DFT results

hcp Ru (P63/mmc), Pd migration by the vacancy mechanism, path: the lowest for long-range travel, on Ru's site, paired with a vacancy of Ru | DFT (PBEsol) (remark: a rival form or path lies close; this method missed its lab check) | diffusion barrier at -1.5% volume change under isotropic (hydrostatic) strain 2.583 eV | diffusion barrier at +1.5% volume change under isotropic (hydrostatic) strain 2.423 eV | hopping barrier for (001) biaxial strain of -2% 2.615 eV | hopping barrier for (001) biaxial strain of +2% 2.303 eV | lowest migration barrier over all orientations with uniaxial stress along [100] giving -1% strain 2.477 eV | lowest migration barrier over all orientations with uniaxial stress along [100] giving +1% strain 2.445 eV
anatase TiO2, Co diffusing interstitially, path: the lowest for long-range travel, charge +3 | r2SCAN meta-GGA (remark: a rival form or path lies close; the supercell may bias an open shell's anisotropy; not checked against measurements) | diffusion barrier at -1.5% volume change under isotropic (hydrostatic) strain 0.923 eV | diffusion barrier at +1.5% volume change under isotropic (hydrostatic) strain 0.873 eV | hopping barrier for (001) biaxial strain of -2% 0.921 eV | hopping barrier for (001) biaxial strain of +2% 0.889 eV | lowest migration barrier over all orientations with uniaxial stress along [100] giving -1% strain 0.868 eV | lowest migration barrier over all orientations with uniaxial stress along [100] giving +1% strain 0.856 eV
GaN, vacancy-assisted diffusion of substitutional Al on Ga sites, path: the lowest for long-range travel within one plane, charge -3 | r2SCAN meta-GGA (remark: a rival form or path lies close; not checked against measurements) | diffusion barrier at -1.5% volume change under isotropic (hydrostatic) strain 2.191 eV | diffusion barrier at +1.5% volume change under isotropic (hydrostatic) strain 2.313 eV | hopping barrier for (001) biaxial strain of -2% 2.091 eV | hopping barrier for (001) biaxial strain of +2% 2.400 eV | lowest migration barrier over all orientations with uniaxial stress along [100] giving -1% strain 2.128 eV | lowest migration barrier over all orientations with uniaxial stress along [100] giving +1% strain 2.230 eV
bixbyite In2O3 (Ia-3), Si migration by the vacancy mechanism, path: the lowest for long-range travel, on In's site, paired with a vacancy of In, charge -2 | r2SCAN meta-GGA (remark: a rival form or path lies close; not checked against measurements) | diffusion barrier at -1.5% volume change under isotropic (hydrostatic) strain 1.986 eV | diffusion barrier at +1.5% volume change under isotropic (hydrostatic) strain 2.323 eV | Em at -2% biaxial (001) in-plane strain, most favourable orientation 1.813 eV | lowest migration barrier over all orientations with uniaxial stress along [110] giving -1% strain 2.157 eV | lowest migration barrier over all orientations with uniaxial stress along [110] giving +1% strain 2.272 eV
Ir, N diffusing interstitially, path: the lowest for long-range travel | DFT (PBEsol) (remark: this method missed its lab check) | diffusion barrier at -1.5% volume change under isotropic (hydrostatic) strain 2.140 eV | diffusion barrier at +1.5% volume change under isotropic (hydrostatic) strain 2.104 eV | Em at -2% biaxial (111) in-plane strain, most favourable orientation 1.992 eV | Em at +2% biaxial (111) in-plane strain, most favourable orientation 1.845 eV | lowest migration barrier over all orientations with uniaxial stress along [100] giving +1% strain 2.079 eV
β-Si3N4 (#176), P diffusing interstitially, path: the lowest for long-range travel along one line, charge +1 | r2SCAN meta-GGA (remark: a rival form or path lies close; a doubtful electronic state; not checked against measurements) | diffusion barrier at -1.5% volume change under isotropic (hydrostatic) strain 0.205 eV | diffusion barrier at +1.5% volume change under isotropic (hydrostatic) strain 0.216 eV | hopping barrier for (001) biaxial strain of +2% 0.182 eV | lowest migration barrier over all orientations with uniaxial stress along [100] giving +1% strain 0.207 eV
alpha-Al2O3, vacancy-assisted diffusion of substitutional Hf on Al sites, path: the lowest for long-range travel within one plane, charge -2 | r2SCAN meta-GGA (remark: a rival form or path lies close; not checked against measurements) | diffusion barrier at -1.5% volume change under isotropic (hydrostatic) strain 2.652 eV | diffusion barrier at +1.5% volume change under isotropic (hydrostatic) strain 2.432 eV | hopping barrier for (001) biaxial strain of -2% 3.034 eV | hopping barrier for (001) biaxial strain of +2% 2.113 eV | lowest migration barrier over all orientations with uniaxial stress along [100] giving -1% strain 2.585 eV | lowest migration barrier over all orientations with uniaxial stress along [100] giving +1% strain 2.414 eV
hexagonal La2O3 (#164), vacancy-assisted diffusion of substitutional Mg on La sites, path: the lowest for long-range travel within one plane, charge -4 | r2SCAN meta-GGA (remark: the pair may not be bound; a rival form or path lies close; not checked against measurements) | diffusion barrier at -1.5% volume change under isotropic (hydrostatic) strain 1.502 eV | hopping barrier for (001) biaxial strain of +2% 1.591 eV | lowest migration barrier over all orientations with uniaxial stress along [100] giving -1% strain 1.404 eV | lowest migration barrier over all orientations with uniaxial stress along [100] giving +1% strain 1.450 eV
monoclinic HfO2, Ni diffusing interstitially, path: the lowest for long-range travel within one plane, charge 0 | r2SCAN meta-GGA (remark: not checked against measurements) | diffusion barrier at -1.5% volume change under isotropic (hydrostatic) strain 1.976 eV | diffusion barrier at +1.5% volume change under isotropic (hydrostatic) strain 1.683 eV | hopping barrier for (001) biaxial strain of -2% 2.046 eV | hopping barrier for (001) biaxial strain of +2% 1.585 eV | activation energy for migration with uniaxial stress along [100] giving -1% strain 1.909 eV | activation energy for migration with uniaxial stress along [100] giving +1% strain 1.756 eV
θ-TaN (P-6m2), Ge migration by the vacancy mechanism, path: the lowest for long-range travel within one plane, on Ta's site, paired with a vacancy of Ta | DFT (PBEsol) (remark: a rival form or path lies close; a doubtful electronic state; not checked against measurements) | diffusion barrier at -1.5% volume change under isotropic (hydrostatic) strain 3.063 eV | diffusion barrier at +1.5% volume change under isotropic (hydrostatic) strain 2.834 eV | hopping barrier for (001) biaxial strain of -2% 3.156 eV | hopping barrier for (001) biaxial strain of +2% 2.659 eV | lowest migration barrier over all orientations with uniaxial stress along [100] giving -1% strain 2.935 eV | lowest migration barrier over all orientations with uniaxial stress along [100] giving +1% strain 2.878 eV
Rh, vacancy-assisted diffusion of substitutional Mn on Rh sites, path: the lowest for long-range travel | DFT (PBEsol) (remark: a rival form or path lies close; this method missed its lab check) | diffusion barrier at -1.5% volume change under isotropic (hydrostatic) strain 1.842 eV | diffusion barrier at +1.5% volume change under isotropic (hydrostatic) strain 1.738 eV | Em at +2% biaxial (111) in-plane strain, most favourable orientation 1.632 eV | lowest migration barrier over all orientations with uniaxial stress along [100] giving -1% strain 1.756 eV | lowest migration barrier over all orientations with uniaxial stress along [100] giving +1% strain 1.682 eV
diamond (C), Ga diffusing interstitially, path: the lowest for long-range travel along one line, charge +1 | r2SCAN meta-GGA (remark: a rival form or path lies close; this method missed its lab check) | diffusion barrier at -1.5% volume change under isotropic (hydrostatic) strain 3.534 eV | diffusion barrier at +1.5% volume change under isotropic (hydrostatic) strain 3.577 eV | Em at +2% biaxial (001) in-plane strain, most favourable orientation 3.733 eV | lowest migration barrier over all orientations with uniaxial stress along [110] giving -1% strain 3.363 eV | lowest migration barrier over all orientations with uniaxial stress along [110] giving +1% strain 3.276 eV
ordered Hf0.5Zr0.5O2 (#7), Be diffusing interstitially, an ordered alloy, path: the lowest for long-range travel along one line, charge +2 | r2SCAN meta-GGA (remark: a rival form or path lies close; not checked against measurements) | diffusion barrier at -1.5% volume change under isotropic (hydrostatic) strain 0.958 eV | diffusion barrier at +1.5% volume change under isotropic (hydrostatic) strain 0.963 eV | hopping barrier for (001) biaxial strain of -2% 0.936 eV | hopping barrier for (001) biaxial strain of +2% 0.957 eV | activation energy for migration with uniaxial stress along [100] giving -1% strain 0.949 eV | activation energy for migration with uniaxial stress along [100] giving +1% strain 0.971 eV
GaAs, Al diffusing interstitially, path: the lowest for long-range travel, charge +3 | r2SCAN meta-GGA (remark: this method missed its lab check) | diffusion barrier at -1.5% volume change under isotropic (hydrostatic) strain 0.929 eV | diffusion barrier at +1.5% volume change under isotropic (hydrostatic) strain 0.923 eV | Em at -2% biaxial (001) in-plane strain, most favourable orientation 0.924 eV | Em at +2% biaxial (001) in-plane strain, most favourable orientation 0.908 eV | lowest migration barrier over all orientations with uniaxial stress along [110] giving -1% strain 0.920 eV | lowest migration barrier over all orientations with uniaxial stress along [110] giving +1% strain 0.918 eV
Pt, O diffusing interstitially, path: the lowest for long-range travel | DFT (PBEsol) (remark: this method missed its lab check) | diffusion barrier at -1.5% volume change under isotropic (hydrostatic) strain 1.612 eV | diffusion barrier at +1.5% volume change under isotropic (hydrostatic) strain 1.574 eV | Em at -2% biaxial (111) in-plane strain, most favourable orientation 1.355 eV | Em at +2% biaxial (111) in-plane strain, most favourable orientation 1.499 eV | lowest migration barrier over all orientations with uniaxial stress along [100] giving -1% strain 1.538 eV | lowest migration barrier over all orientations with uniaxial stress along [100] giving +1% strain 1.558 eV
CuAu-I ordered InGaAs2 (P-4m2), Li migration by the interstitial mechanism, an ordered alloy, path: the lowest for long-range travel within one plane, charge +1 | r2SCAN meta-GGA (remark: a rival form or path lies close; not checked against measurements) | diffusion barrier at -1.5% volume change under isotropic (hydrostatic) strain 0.535 eV | diffusion barrier at +1.5% volume change under isotropic (hydrostatic) strain 0.509 eV | hopping barrier for (001) biaxial strain of -2% 0.541 eV | hopping barrier for (001) biaxial strain of +2% 0.498 eV | diffusion barrier for the most favourable orientation under uniaxial loading along [100] of the tetragonal unit cell, strain -1% 0.525 eV | diffusion barrier for the most favourable orientation under uniaxial loading along [100] of the tetragonal unit cell, strain +1% 0.515 eV